Simulation summary

| crystal | case | functional | remark | average ICOHP of intact back bonds to F and O before modification, for surface Zn that bonds to 1 added F [eV] | mean ICOHP of the unbroken Zn–F and Zn–O backbonds after surface modification (surface Zn bound to 1 of the added F atoms) [eV] |
|---|---|---|---|---|---|
| fluorinated ZnO(101̄0) (wurtzite, rearranged, with F) following O → 2 F substitution at 1.5 sites/nm² | 1.34 nm² cell | r2SCAN+rVV10 | a rebuilt layer, which a real surface needn't reach; from a provisional projection | -1.92 | -1.91 |